Computed values

crystal  case  theory  remark  result
N-terminated rock-salt TaN(111) / Si-terminated fluorite CoSi2(111) junction  sequence from the lowest layer up, 13:9 near-coincidence of surface cells, strains within 0.3%, 14° rotation between one crystal's close-packed rows and the next's  r²SCAN  an idealized interface; a layer is distorted or partly rebuilt  interlayer spacing (between the lower TaN and the upper CoSi2) 2.69 Å; shortest N-Si distance (between the lower TaN and the upper CoSi2) 2.93 Å; shortest N-Co distance (between the lower TaN and the upper CoSi2) 3.26 Å; shortest Ta-Si distance (between the lower TaN and the upper CoSi2) 2.52 Å; shortest Ta-Co distance (between the lower TaN and the upper CoSi2) 2.59 Å
fcc Ir(111) / Mo-terminated A15 Mo3Al(001) junction  sequence from the lowest layer up, 15:4 near-coincidence of surface cells, strains within 1.5%, 14° rotation between one crystal's close-packed rows and the next's  r²SCAN  an idealized interface; the two crystals' first layers interlock  interlayer spacing (between the lower Ir and the upper Mo3Al) 0.17 Å